{"formula": "layered hexagonal (held flat) Zn0.67Mg0.33O with S on 8.33% of the anion sites", "case": "stress-free, one quasi-random Zn32Mg16O44S4 cell", "xc": "r2SCAN+rVV10", "ECN of Zn": 4.1, "average first-shell bond length of Zn [Å]": 2.039, "ECN of Mg": 4.6, "average first-shell bond length of Mg [Å]": 2.034, "ECN of S": 4.9, "average first-shell bond length of S [Å]": 2.278}